Simulation summary

CCHCHC(a) → 2 CHC(a) over the Al/Ru-terminated RuAl(110) facet was studied in rev-vdW-DF2, where its C–C distance at the transition state (breaking bond) equals 2.16 Å, its magnitude of the imaginary frequency at the transition state in the rigid-slab approximation equals 391 cm-1, its net QTAIM charge on the adsorbate in the transition state equals -1.70 e and its zero-point vibrational energy correction to the forward reaction barrier equals -0.10 eV.

CHCHCCHCCH* → CHCCHCCH* + CH* on Ir(100) was studied in rev-vdW-DF2, where its C–C distance at the transition state (breaking bond) equals 2.05 Å, its magnitude of the imaginary frequency at the transition state in the rigid-slab approximation equals 350 cm-1, its net QTAIM charge on the adsorbate in the transition state equals -0.91 e and its zero-point vibrational energy correction to the forward reaction barrier equals -0.06 eV.

CHCHCCHCHCHCC* → CHCCHCHCHCC* + CH* on Rh(100) was studied in rev-vdW-DF2, where its C–C distance at the transition state (breaking bond) equals 1.65 Å, its magnitude of the imaginary frequency at the transition state in the rigid-slab approximation equals 338 cm-1, its net QTAIM charge on the adsorbate in the transition state equals -1.07 e and its zero-point vibrational energy correction to the forward reaction barrier equals -0.12 eV.